boron orthophosphate (C2) by LDA (remark: doubtful: it includes the strain energy of another functional's geometry) => total-energy difference E − E(ordered P3121) 241.6 meV/atom